DFT results

initially bare Al(111), after adsorbing 4.8 N per nm², reaction 1/2 N2(g) → N(surface), 0.83 nm² cell by RPBE//r2SCAN+rVV10 (remark: r2SCAN+rVV10 missed its lab check; a rebuilt layer, which a real surface needn't reach) => average ΔE of reaction over the coverage range from zero to the present coverage -0.98 eV, average reaction energy from 3.6 per nm² to this coverage -0.81 eV